DFT results

Task: estimate the HISS result for titanium molybdenum indium carbide (TiMoInC) [P6_3mc, hexagonal].
Answer: computed E_gap 0.0 eV

Q: What does BLYP give for calcium manganese iridium germanide (CaMnIrGe2) [I-4m2, tetragonal] (remark: doubtful: it includes the strain energy of another functional's geometry)?
A: The formation enthalpy is -0.5 eV atom⁻¹.

Task: estimate the PET-OMat-S (machine-learned potential) result for lanthanum osmium iron silicide (La2OsFeSi4) [Amm2, orthorhombic].
Answer: bulk elastic modulus 109 GPa

Task: estimate the DFT (PBEsol) result for hafnium zirconium chromium nitride (HfZr2CrN4) [C2, monoclinic].
Answer: magnetic moment 0.3 μB per atom

Task: estimate the DFT (PBEsol) result for calcium vanadium oxide (Ca3V2O7) [I4/mmm, tetragonal].
Answer: computed E_gap 0.0 eV

Task: estimate the DFT (PBEsol) result for TiCr2AlC2 [P63/mmc].
Answer: average volume per atom 11 Å^3/atom

Q: What does BLYP give for Cu9AuSn2 intermetallic [P4/mmm, tetragonal] (on the lattice of Pd9AuSn2)?
A: The computed E_gap is 0.0 eV.

Task: estimate the DFT (PBEsol) result for Ni3Pt [P63/mmc].
Answer: magnetic moment 0.6 μB per atom
Measurements on Ni0.75Pt0.25 (alloy) find a saturation moment per atom of 0.44 μB.

Q: What does PET-OMAD-S (machine-learned potential) give for a 2D form of tin sulfide (SnS2) (-2.4% biaxial strain in its plane)?
A: The lowest zone-centre optic mode frequency (negative when imaginary) is 194.8 1/cm.

Q: What does DFT (PBEsol) give for CsK2InBr4 [I4/mmm] (at 4 GPa)?
A: The average volume per atom is 32 Å^3/atom.

Q: What does DFT (PBEsol) give for CuGe2As3 [Imm2]?
A: The average volume per atom is 22 Å^3/atom.

Task: estimate the MACE-MPA-0 (machine-learned potential) result for cesium cobalt bromide (CsCoBr3) [P6_3/mmc, hexagonal].
Answer: elastic modulus C44 3.06 GPa, ν_H 0.286, longitudinal sound speed in the polycrystalline material 2.081 km/s, transverse elastic wave velocity in the polycrystal 1.139 km/s and θ_D from elastic constants 116.5 K